| Crystal | System | Method | Remark | Bond dissociation energy at 0 K [eV] |
|---|---|---|---|---|
| In–H₂O bond cleavage in gas-phase In(OH₂) | - | CCSD(T)//ωB97X-D3(BJ) | not checked against measurements | 0.10 |
| the gas-phase dissociation Zn(NHtBu) → Zn + NHtBu | - | B2GP-PLYP-D3(BJ)//ωB97X-D3(BJ) | not checked against measurements | 0.82 |
| IrCl₂(OH) + Cl channel of gas-phase IrCl₃(OH) dissociation | - | CCSD(T)//ωB97X-D3(BJ) | not checked against measurements; a ground state's spin is unsure | 2.28 |
| Be–OH bond cleavage in gas-phase Be(OH) | - | CCSD(T)//ωB97X-D3(BJ) | not checked against measurements | 4.49 |
| MoOCl(NH₂) + O channel of gas-phase MoO₂Cl(NH₂) dissociation | - | PBE0-D3(BJ)//ωB97X-D3(BJ) | not checked against measurements; a ground state's spin is unsure | 6.26 |
| BFCl + F channel of gas-phase BF₂Cl dissociation | - | r2SCAN-D4//ωB97X-D3(BJ) | not checked against measurements | 7.05 |
| SiCl₃SiHCl + Cl channel of gas-phase Si₂HCl₅ dissociation | parent molecule: pentachlorodisilane | ωB97M-V//ωB97X-D3(BJ) | not checked against measurements | 4.65 |
| the gas-phase dissociation SiMe3(OMe) → SiMe2(OMe) + CH3 | - | ωB97M-V//ωB97X-D3(BJ) | not checked against measurements | 4.06 |
| gas-phase dissociation InH3(PMe3) → InH3 + PMe3 | - | CCSD(T)//ωB97X-D3(BJ) | not checked against measurements | 0.87 |
| RuF + NH₂ dissociation channel of the isolated RuF(NH₂) molecule | - | r2SCAN-D4//ωB97X-D3(BJ) | not checked against measurements | 3.47 |
| gas-phase dissociation AlCl3(NHMe2) → AlCl2(NHMe2) + Cl | - | ωB97M-V//ωB97X-D3(BJ) | not checked against measurements | 5.51 |
| Mo(O)H + H channel of gas-phase Mo(O)H₂ dissociation | - | r2SCAN-D4//ωB97X-D3(BJ) | not checked against measurements | 2.90 |
| gas-phase dissociation CoCp2 → CoCp + Cp | - | PBE0-D3(BJ)//ωB97X-D3(BJ) | not checked against measurements; a ground state's spin is unsure | 3.52 |
| gas-phase dissociation NMe2Pr → CH2NMe2 + C2H5 | parent molecule: N,N-dimethylpropylamine | B2GP-PLYP-D3(BJ)//ωB97X-D3(BJ) | not checked against measurements | 3.24 |
| the gas-phase dissociation PF3 → PF2 + F | - | ωB97M-V//ωB97X-D3(BJ) | not checked against measurements | 5.65 |
| Rh(C₂H₄) + C₂H₄ dissociation channel of the isolated Rh(C₂H₄)₂ molecule | - | r2SCAN-D4//ωB97X-D3(BJ) | not checked against measurements | 1.65 |
| the gas-phase dissociation FeCl(CO) → Fe(CO) + Cl | - | CCSD(T)//ωB97X-D3(BJ) | not checked against measurements; a ground state's spin is unsure | 4.93 |
| SiOF + OH dissociation channel of the isolated SiOF(OH) molecule | - | PBE0-D3(BJ)//ωB97X-D3(BJ) | not checked against measurements | 5.13 |
| gas-phase dissociation As(OMe)3 → As(OMe)2 + OCH3 | - | r2SCAN-D4//ωB97X-D3(BJ) | not checked against measurements | 3.10 |
| gas-phase dissociation TaCl(NMe2) → Ta(NMe2) + Cl | - | ωB97M-V//ωB97X-D3(BJ) | not checked against measurements; a ground state's spin is unsure; spin-contaminated | 5.06 |
| gas-phase dissociation Si(NEt2)(OMe)3 → Si(NEt2)(OMe)2 + OCH3 | - | PBE0-D3(BJ)//ωB97X-D3(BJ) | not checked against measurements | 4.95 |
| Ti(NH₂) + Cl channel of gas-phase TiCl(NH₂) dissociation | - | B2GP-PLYP-D3(BJ)//ωB97X-D3(BJ) | not checked against measurements | 5.10 |
| SnBr₃ + Br channel of gas-phase SnBr₄ dissociation | - | PBE0-D3(BJ)//ωB97X-D3(BJ) | not checked against measurements | 2.91 |
| NbOCl₂ + Cl channel of gas-phase NbOCl₃ dissociation | - | B2GP-PLYP-D3(BJ)//ωB97X-D3(BJ) | not checked against measurements | 4.55 |